Computed values

| formula | space group | system | method | remark | result |
|---|---|---|---|---|---|
| β-chromium phosphate | - | 600 K | r2SCAN+U | - | 50% thermal conductivity accumulation frequency at 100 nm grain size 144 1/cm; 90% thermal conductivity accumulation frequency at 100 nm grain size 315 1/cm |
| Cu$_{2}$SiSe$_{3}$ | Cmc2$_{1}$ | conduction electrons | r2SCAN with spin–orbit coupling | The undoped crystal's own electrons and holes change the coefficient by 10 μV/K or more up to 10¹⁸ per cm³ at 900 K, and the second set's often at heavier doping and lower temperature too. Those values hang on the gap, and on giving electrons and holes the same relaxation time. r2SCAN usually makes a gap too narrow. HSE06 gives these bands a gap of 1.68 eV | maximum power factor per unit relaxation time (PF/τ) at room temperature 11 ×10¹⁰ W/(m K² s); maximum power factor per unit relaxation time (PF/τ) at 600 K 28 ×10¹⁰ W/(m K² s); maximum power factor per unit relaxation time (PF/τ) at 900 K 40 ×10¹⁰ W/(m K² s) |
| Hg$_{4}$BeSe$_{5}$ | I$\bar{4}$ | - | r2SCAN with spin–orbit coupling | The undoped crystal's own electrons and holes change the coefficient by 10 μV/K or more up to 10¹⁹ per cm³ at 300 K, up to 10¹⁹ at 600 K and up to 10²⁰ at 900 K, and the second set's often at heavier doping and lower temperature too. Those values, of which some even have their sign reversed, hang on the gap, and on giving electrons and holes the same relaxation time. r2SCAN usually makes a gap too narrow. HSE06 gives these bands a gap of 0.50 eV | a-axis Seebeck coefficient α$_{a}$ (undoped, T = 300 K) -116 μV/K; a-axis Seebeck coefficient α$_{a}$ (undoped, T = 600 K) -89 μV/K; a-axis Seebeck coefficient α$_{a}$ (undoped, T = 900 K) -78 μV/K; intrinsic Seebeck coefficient along the c axis at room temperature -119 μV/K; intrinsic Seebeck coefficient along the c axis at 600 K -97 μV/K; intrinsic Seebeck coefficient along the c axis at 900 K -88 μV/K |
| Fe$_{3}$TeO$_{8}$ | P2 | - | r2SCAN+U | - | average on-site harmonic force constant for iron 251 N/m; average on-site harmonic force constant for tellurium 634 N/m; average on-site harmonic force constant for oxygen 214 N/m |
| Ca2ZnMoO6 | R3 | - | r²SCAN | - | heat capacity per unit mass at constant volume and 298 K 0.584 J g⁻¹ K⁻¹ |
| titanium niobium oxide | Cm | conduction electrons | r2SCAN with spin–orbit coupling | - | S (900 K, doping 1e+18 cm⁻³) -627 μV/K; S (900 K, doping 1e+19 cm⁻³) -429 μV/K; S (900 K, doping 1e+20 cm⁻³) -233 μV/K; S (900 K, doping 1e+21 cm⁻³) -56 μV/K |
| yttrium oxyselenide | P$\bar{3}$m1 | - | r²SCAN | - | ⟨ħω_LO⟩ 54 meV |
| copper zinc silicon sulfide | Pc | 600 K | r²SCAN | - | lattice thermal conductivity κ$_{L}$ of an individual 100 nm crystallite along the a axis 1.7 W/mK; single-grain lattice thermal conductivity κ$_{l}$ (b axis, 100 nm grain) 1.4 W/mK; grain-interior phonon thermal conductivity parallel to c at 100 nm grain size 1.6 W/mK |
| Ga$_{4}$Sb$_{3}$As | P$\bar{4}$3m | holes in the valence band | r2SCAN with spin–orbit coupling | The undoped crystal's own electrons and holes change the coefficient by 10 μV/K or more up to 10¹⁹ per cm³ at 300 K, up to 10¹⁹ at 600 K and up to 10²⁰ at 900 K, and the second set's often at heavier doping and lower temperature too. Those values, of which some even have their sign reversed, hang on the overlap, and on giving electrons and holes the same relaxation time. r2SCAN can close a real gap. HSE06 gives these bands a gap of 0.27 eV | maximum S²σ/τ at room temperature for abs(S) ≥ 100 μV/K 3.6 ×10¹⁰ W/(m K² s); maximum S²σ/τ at 600 K for abs(S) ≥ 100 μV/K 14 ×10¹⁰ W/(m K² s); maximum S²σ/τ at 900 K for abs(S) ≥ 100 μV/K 33 ×10¹⁰ W/(m K² s) |
| Y3AlVS7 | P63 | at 600 K | r²SCAN | - | phonon thermal conductivity (κ$_{ph}$) 1.2 W/mK; κ$_{L}$ (isotopically pure) 1.2 W/mK; polycrystalline lattice thermal conductivity (100 nm grain size) 1.0 W/mK; lattice contribution to the thermal diffusivity 0.61 mm²/s; isochoric volumetric heat capacity 1.95 MJ/(m³ K); heat-capacity-weighted anharmonic phonon linewidth as a percentage of frequency 3.4 |
| Y$_{2}$GeO$_{4}$(CO$_{3}$) | P$\bar{1}$ | conduction electrons | r2SCAN with spin–orbit coupling | - | S (600 K, doping 1e+18 cm⁻³) -539 μV/K; S (600 K, doping 1e+19 cm⁻³) -343 μV/K; S (600 K, doping 1e+20 cm⁻³) -166 μV/K; S (600 K, doping 1e+21 cm⁻³) -70 μV/K |
| BaGa$_{4}$O$_{7}$ | Pmn2$_{1}$ | - | r²SCAN | - | highest polar LO phonon frequency 797 1/cm |
| MoCr$_{2}$Si$_{6}$ | C222 | conduction electrons | r2SCAN with spin–orbit coupling | The undoped crystal's own electrons and holes change the coefficient by 10 μV/K or more up to 10¹⁹ per cm³ at 600 K and up to 10²⁰ at 900 K, and the second set's often at heavier doping and lower temperature too. Those values, of which some even have their sign reversed, hang on the gap, and on giving electrons and holes the same relaxation time. HSE06 gives these bands a gap of 1.10 eV | S (900 K, doping 1e+18 cm⁻³) 75 μV/K; S (900 K, doping 1e+19 cm⁻³) 15 μV/K; S (900 K, doping 1e+20 cm⁻³) -274 μV/K; S (900 K, doping 1e+21 cm⁻³) -189 μV/K |
| ZnNiO$_{2}$ | R$\bar{3}$m | - | r2SCAN+U | - | root-mean-square displacement of Zn along one axis at 0 K 0.040 Å; root-mean-square displacement of Ni along one axis at 0 K 0.038 Å; root-mean-square displacement of O along one axis at 0 K 0.055 Å |
| HfSnS$_{4}$ | P2/m | - | r2SCAN+rVV10 | - | heat capacity per unit mass at constant volume and 298 K 0.320 J g⁻¹ K⁻¹ |
| La$_{3}$GaO$_{6}$ | Cmc2$_{1}$ | conduction electrons | r2SCAN with spin–orbit coupling | - | S (900 K, doping 1e+18 cm⁻³) -603 μV/K; S (900 K, doping 1e+19 cm⁻³) -406 μV/K; S (900 K, doping 1e+20 cm⁻³) -218 μV/K; S (900 K, doping 1e+21 cm⁻³) -75 μV/K |